Formula & Space group & Case & Theory & Remark & Result \\
\hline
Ag2Bi4WO10 & Pc & (100) surface & r2SCAN+rVV10 & - & surface formation energy 0.9 J m-2 \\
ScCr2Nb3O12 & P2/c & - & PBEsol+U & - & optical dielectric constant 6.27; wavenumber of the lowest optical phonon at the Γ point 80 cm^-1; maximum phonon frequency ω_max at Γ (with NAC) 824 cm^-1; static birefringence 1.35; wavenumber of the lowest infrared-active vibration 154 cm^-1 \\
BaPdSc4O4(OH)8 & P-1 & - & HSE06 & - & calculated Eg (direct) 3.77 eV; bandgap calculated with spin–orbit coupling (SOC) 3.45 eV \\
LiHf4Al4C7 & P-3m1 & - & r²SCAN & - & mass per unit volume 8.00 g cm⁻³; energy relative to competing phases 35 meV atom⁻¹; E_coh per atom 6.55 eV per atom; total density of states (TDOS) at EF 0.05 per eV per atom \\
nickel selenate (NiSeO4) & Cmcm & - & r2SCAN+U & - & largest atomic magnetic moment 1.72 Bohr magnetons; μ_0M_s 0.00 T; E(lowest non-FM order) − E(FM) -12.3 meV per magnetic atom \\
CuSi2P3 & Cmc21 & - & HSEsol & - & heat of formation -0.3 eV per atom \\
La3TiO6 & Cmc21 & - & r2SCAN+U & - & calculated Eg (direct) 0.98 eV; bandgap calculated with spin–orbit coupling (SOC) 0.96 eV \\
Cd3Ga2As2Se2S & Pmn2_1 & - & r²SCAN & - & atomic volume 26 A^3/atom \\
InSbS3 & Pnma & - & HSE06 & - & calculated energy gap 2.3 eV \\
(010) Ag2HgGeSeS3 surface & Cm & - & r²SCAN & - & surface formation energy 0.3 J m-2 \\
K2Na2BeP2 & C2/m & - & r²SCAN & - & mass per unit volume 1.63 g cm⁻³; energy relative to competing phases 0 meV atom⁻¹; E_coh per atom 2.59 eV per atom \\
(10-10) Sc4AsSe3 surface & P6_3/mmc & - & r²SCAN & - & surface formation energy 0.9 J m-2 \\
BiMgCdAlTe2 & R3m & - & HSE06 & - & calculated energy gap 0.9 eV \\
NbNS & P213 & - & r2SCAN+rVV10 & - & mass per unit volume 5.41 g cm⁻³; E_coh per atom 5.98 eV per atom \\
Ca2Al3O6 & P63mc & - & HSE06 & - & calculated energy gap 1.4 eV \\
Pt5InAs & P4/mmm & - & r²SCAN & - & 300 K resistivity of 8-nm-wide square nanowires calculated with the r²SCAN functional 47.8 μΩ cm \\
Cs4GaAlBi4 & Pnma & temperature: 300 & Boltzmann equation in PET-MAD, on a structure that the potential relaxed and DFT didn't & - & MLIP-BTE ⟨κ_lat⟩ at 300 K 0.24 W m⁻¹ K⁻¹; BTE-calculated κ_latt in the direction of easiest heat flow at 300 K (ML interatomic potential) 0.27 W m⁻¹ K⁻¹; LTC in the most thermally resistive direction at 300 K from the phonon Boltzmann equation with MLIP force constants 0.22 W m⁻¹ K⁻¹; lattice thermal conductivity anisotropy ratio κ_max/κ_min at 300 K (BTE, machine-learned potential) 1.24; orientation-averaged phonon thermal conductivity at 300 K excluding phonon-isotope scattering (BTE with MLIP force constants) 0.25 W m⁻¹ K⁻¹; mode-averaged relative phonon linewidth ⟨Γ/ω⟩ (MLFF + BTE, 300 K) 3.20 % \\
NaHg4 & I4/m & - & r²SCAN & - & mass per unit volume 10.92 g cm⁻³; energy relative to competing phases 0 meV atom⁻¹; E_coh per atom 0.76 eV per atom; total density of states (TDOS) at EF 0.21 per eV per atom \\
CuPt-ordered InGaP2 & - & - & r²SCAN & - & LTC in the direction of easiest heat flow at 300 K from the phonon Boltzmann equation at the r2SCAN level 45.74 W m⁻¹ K⁻¹ \\
(11-2) Ca2Si5N8 surface & Cc & - & r²SCAN & may be polar & surface formation energy 2.1 J m-2 \\
Y3Pd8Sb4 & Fm-3m & - & r²SCAN & - & heat of formation -0.9 eV per atom \\
ScHf3B2BiS & P3m1 & spin-orbit: if heavy & the Boltzmann equation for a metal (on r2SCAN's electron-phonon coupling, with PBEsol's spin-orbit correction) & - & intrinsic (phonon-limited) resistivity ρ at 300 K 39.11 μΩ cm; lowest principal value of ρe-ph at 300 K from r2SCAN with any correction for spin-orbit interaction 26.85 μΩ cm; resistivity along the most resistive direction divided by that along the least resistive (r²SCAN, any spin-orbit correction included) 16.85; electron MFP at 300 K (r²SCAN, incl. SOC correction if any) 7.3 nm; r2SCAN Drude scattering time τ of electrons at 300 K, including any SOC correction 13.6 fs; electrical resistivity of a square nanowire 8 nm wide at 300 K (r2SCAN, with any SOC correction) 42.3 μΩ cm \\
CdVO3 & P-1 & - & r2SCAN+U & - & mass per unit volume 6.03 g cm⁻³; energy relative to competing phases 20 meV atom⁻¹ \\
Bi2Te & P-3m1 & - & r²SCAN & - & vF (rms) 14.84 10⁵ m/s; unscreened plasma frequency along a 10.01 eV; ħω_p,b 10.01 eV; Drude plasma frequency for E ∥ c 10.42 eV \\